Ag12InSn3 [P4/mmm], neutral Sn vacancy (site 1 of 2), 32-atom cell, from the pure elements by TM (remark: doubtful: it includes the strain energy of another functional's geometry) → E_f 1.54 eV
MgLaZn2In [I-4m2], neutral La-on-In antisite, relative to the pure elements, supercell of 25 atoms by DFT (LDA) (remark: doubtful: it includes the strain energy of another functional's geometry) → E_f 1.48 eV
ordered ZnSe0.125Te0.875 [P3m1], neutral Zn monovacancy (site 3 of 8), relative to the pure elements, supercell of 48 atoms by r²SCAN+rVV10 → E_f 2.73 eV
ordered YGa1.5Al1.5 [Pmmm], neutral Y monovacancy, relative to the pure elements, supercell of 32 atoms by WC (remark: doubtful: it includes the strain energy of another functional's geometry) → E_f 2.89 eV
Ti2W3C2N3 [P3m1], neutral N monovacancy (site 3 of 3), relative to the pure elements, supercell of 40 atoms by DFT-PBEsol → E_f 3.63 eV
MgCdZn4S6 [P3m1], neutral S monovacancy (site 1 of 6), relative to the pure elements, supercell of 36 atoms by PET-MAD-S 1.6+D3(BJ) (machine-learned potential) → E_f 4.41 eV
PtSeTe [P-3m1], neutral Te-on-Se antisite (site 1 of 2), 36-atom cell, from the pure elements by DFT-r2SCAN (remark: doubtful: it includes the strain energy of another functional's geometry) → E_f 0.13 eV
Ru4Rh5 [I4/mmm], neutral interstitial O, 27-site supercell, μ_Rh at the Rh-rich limit by DFT-HSE06 (remark: doubtful: it includes the strain energy of another functional's geometry) → E_f 1.40 eV
Cu3Si [Pmmn], neutral Cu-on-Si antisite, 32-atom cell, Si-rich by PET-OMat-S (machine-learned potential) → E_f 0.29 eV
AgGeAsO5 [C2/c], neutral O vacancy (site 2 of 3), 32-atom cell, from the pure elements by r²SCAN+rVV10 → E_f 2.21 eV
In2GaBSb4 [Pmm2], neutral Ga monovacancy, relative to the pure elements, supercell of 32 atoms by DFT-PBEsol → E_f 1.41 eV
In4Al3P2As5 [Cm], neutral Al monovacancy (next to 1 As and 3 P), relative to the pure elements, supercell of 56 atoms by DFT-HSE06 (remark: doubtful: it includes the strain energy of another functional's geometry) → E_f 4.17 eV
Cs3NbO8 [I-42m], neutral interstitial F, relative to the pure elements, supercell of 24 atoms by DFT-PBEsol → E_f -2.06 eV
Y3O4Cl [Cmcm], neutral O monovacancy (site 1 of 3), relative to the pure elements, supercell of 32 atoms by r²SCAN+rVV10 → E_f 7.03 eV
ordered LaP0.8Sb0.2 [C2/m], neutral La monovacancy (next to 5 P and 1 Sb), relative to the pure elements, supercell of 30 atoms by r²SCAN+SOC (remark: doubtful: it includes the strain energy of another functional's geometry) → E_f 7.24 eV
YTi3Pd12 [P4/mmm], neutral Pd vacancy (site 5 of 5), 32-atom cell, from the pure elements by DFT-r2SCAN → E_f 2.20 eV